When the band of the bend of OH bonded to La and Si (mixed with the bend of OH bonded to Si; Si-O stretch of OH bonded to Si; one mode per cell) at the reacting site before the step La-O-H* + HfCl4 → La-O-HfCl3* + HCl (earlier: LaCp3 binds at O-H and loses Cp as CpH, then H2O replaces the grafted group's Cp with OH, releasing CpH (twice)) on α-cristobalite SiO2(101) with a single-silanol density of 4.9 nm⁻² (cell area 1.6 nm²) is calculated with r2SCAN+rVV10 (remark: not checked against measurements; other bonds also changed, which the equation doesn't show), the IR intensity per cell with the field normal to the surface is 31 km/mol.